DFT results

V2Rh3 in Immm
functional: r²SCAN
V 3d electron count per atom (filled states): 3.8
EF-referenced center of mass of the occupied V 3d partial DOS: -2.16 eV
Rh 4d electron count per atom (filled states): 8.2
EF-referenced center of mass of the occupied Rh 4d partial DOS: -3.17 eV

UPuN2 in R-3m
functional: r²SCAN
U 6d electron count per atom (filled states): 1.9
EF-referenced center of mass of the occupied U 6d partial DOS: -3.20 eV
U 5f electron count per atom (filled states): 2.7
EF-referenced center of mass of the occupied U 5f partial DOS: -1.04 eV
Pu 6d electron count per atom (filled states): 1.7
EF-referenced center of mass of the occupied Pu 6d partial DOS: -2.57 eV

Ni5Al2Ge in I4/mmm
functional: r²SCAN
Ge 4p electron count per atom (filled states): 3.1
EF-referenced center of mass of the occupied Ge 4p partial DOS: -4.82 eV

Y2Mg2Cu3 in C2/m
functional: r²SCAN
Y 4d electron count per atom (filled states): 2.4
EF-referenced center of mass of the occupied Y 4d partial DOS: -1.64 eV
Cu 3d electron count per atom (filled states): 9.8
EF-referenced center of mass of the occupied Cu 3d partial DOS: -3.24 eV

EuLuCuS3 in Cmcm
functional: r²SCAN
Cu 3d electron count per atom (filled states): 9.7
occupied Cu 3d band center relative to the valence band maximum: -3.34 eV
S 3p electron count per atom (filled states): 4.7
occupied S 3p band center relative to the valence band maximum: -4.44 eV

US2Cl2 in C2/m
functional: r2SCAN+rVV10
U 6d electron count per atom (filled states): 2.2
U 5f electron count per atom (filled states): 2.9
occupied U 5f band center relative to the valence band maximum: -0.61 eV
S 3p electron count per atom (filled states): 4.1
occupied S 3p band center relative to the valence band maximum: -3.12 eV
Cl 3p electron count per atom (filled states): 5.3

La3IrSe2 in Fddd
functional: r2SCAN+rVV10
La 5d electron count per atom (filled states): 2.0
EF-referenced center of mass of the occupied La 5d partial DOS: -2.97 eV
La 4f electron count per atom (filled states): 0.2
EF-referenced center of mass of the occupied La 4f partial DOS: -2.55 eV
Ir 5d electron count per atom (filled states): 8.0
EF-referenced center of mass of the occupied Ir 5d partial DOS: -2.70 eV

Y2Ru in I4/mmm
functional: r2SCAN+rVV10
Y 4d electron count per atom (filled states): 2.0
EF-referenced center of mass of the occupied Y 4d partial DOS: -1.77 eV
Ru 4d electron count per atom (filled states): 7.4
EF-referenced center of mass of the occupied Ru 4d partial DOS: -2.02 eV

AgFeP2O7 in P21/c
functional: r2SCAN+U
O 2p electron count per atom (filled states): 5.1
occupied O 2p band center relative to the valence band maximum: -3.77 eV

LaAu2Al4Si in P4/nmm
functional: r²SCAN
La 5d electron count per atom (filled states): 2.3
EF-referenced center of mass of the occupied La 5d partial DOS: -2.86 eV
La 4f electron count per atom (filled states): 0.2
EF-referenced center of mass of the occupied La 4f partial DOS: -1.87 eV
Au 5d electron count per atom (filled states): 9.5
EF-referenced center of mass of the occupied Au 5d partial DOS: -6.33 eV

Fe5Rh3 in Cmmm
functional: r²SCAN
Fe 3d electron count per atom (filled states): 6.5
EF-referenced center of mass of the occupied Fe 3d partial DOS: -3.44 eV
Rh 4d electron count per atom (filled states): 8.4
EF-referenced center of mass of the occupied Rh 4d partial DOS: -3.33 eV

C21H15F2NO in P21
functional: r2SCAN+rVV10
C 2p electron count per atom (filled states): 2.7
occupied C 2p band center relative to the valence band maximum: -4.70 eV
H 1s electron count per atom (filled states): 0.7
occupied H 1s band center relative to the valence band maximum: -5.49 eV
O 2p electron count per atom (filled states): 4.1
occupied O 2p band center relative to the valence band maximum: -4.38 eV

Gd2InSbO7 in Imma
functional: r²SCAN
O 2p electron count per atom (filled states): 5.0
occupied O 2p band center relative to the valence band maximum: -2.44 eV

Sc2IrGe2 in P4/mbm
functional: r²SCAN
Ge 4p electron count per atom (filled states): 3.1
EF-referenced center of mass of the occupied Ge 4p partial DOS: -3.60 eV

CsIn3F10 in Pmma
functional: r²SCAN
F 2p electron count per atom (filled states): 5.7
occupied F 2p band center relative to the valence band maximum: -1.48 eV

AuSnSe in Pnma
functional: r2SCAN+rVV10
Au 5d electron count per atom (filled states): 9.6
EF-referenced center of mass of the occupied Au 5d partial DOS: -4.70 eV
Sn 5s electron count per atom (filled states): 1.7
EF-referenced center of mass of the occupied Sn 5s partial DOS: -7.03 eV
Sn 5p electron count per atom (filled states): 2.1
Se 4p electron count per atom (filled states): 4.5

Ag6ZrF12 in R-3
functional: r²SCAN
Ag 4d electron count per atom (filled states): 9.7
EF-referenced center of mass of the occupied Ag 4d partial DOS: -1.68 eV
Zr 4d electron count per atom (filled states): 1.5
EF-referenced center of mass of the occupied Zr 4d partial DOS: -5.60 eV
F 2p electron count per atom (filled states): 5.6
EF-referenced center of mass of the occupied F 2p partial DOS: -4.37 eV

Sr4PtAu3 in Pmm2
functional: r²SCAN
Pt 5d electron count per atom (filled states): 9.5
EF-referenced center of mass of the occupied Pt 5d partial DOS: -2.50 eV
Au 5d electron count per atom (filled states): 9.9
EF-referenced center of mass of the occupied Au 5d partial DOS: -4.77 eV

FrCuThTe3 in Cmcm
functional: r2SCAN+rVV10
Cu 3d electron count per atom (filled states): 9.8
occupied Cu 3d band center relative to the valence band maximum: -1.84 eV
Th 6d electron count per atom (filled states): 2.5
Th 5f electron count per atom (filled states): 0.6
occupied Th 5f band center relative to the valence band maximum: -1.18 eV
Te 5s electron count per atom (filled states): 1.7

Ag3PdF8 in C222
functional: r²SCAN
Ag 4d electron count per atom (filled states): 9.7
EF-referenced center of mass of the occupied Ag 4d partial DOS: -1.96 eV
Pd 4d electron count per atom (filled states): 7.6
EF-referenced center of mass of the occupied Pd 4d partial DOS: -5.02 eV
F 2p electron count per atom (filled states): 5.6
EF-referenced center of mass of the occupied F 2p partial DOS: -4.46 eV

BiSc(PO4)2 in P-3m1
functional: r²SCAN
P 3p electron count per atom (filled states): 1.0
occupied P 3p band center relative to the valence band maximum: -4.95 eV
O 2p electron count per atom (filled states): 5.0
occupied O 2p band center relative to the valence band maximum: -2.64 eV

LaPdCu in C2/m
functional: r²SCAN
La 5d electron count per atom (filled states): 2.2
EF-referenced center of mass of the occupied La 5d partial DOS: -2.53 eV
La 4f electron count per atom (filled states): 0.2
EF-referenced center of mass of the occupied La 4f partial DOS: -2.29 eV
Pd 4d electron count per atom (filled states): 9.3
EF-referenced center of mass of the occupied Pd 4d partial DOS: -3.19 eV

Zr2Cu2Ga in Immm
functional: r²SCAN
Ga 4p electron count per atom (filled states): 2.8
EF-referenced center of mass of the occupied Ga 4p partial DOS: -2.71 eV

CoPaF6 in R-3
functional: r2SCAN+U
Co 3d electron count per atom (filled states): 7.1
occupied Co 3d band center relative to the valence band maximum: -4.88 eV
Pa 6d electron count per atom (filled states): 1.1
occupied Pa 6d band center relative to the valence band maximum: -7.35 eV
Pa 5f electron count per atom (filled states): 1.7
occupied Pa 5f band center relative to the valence band maximum: -2.43 eV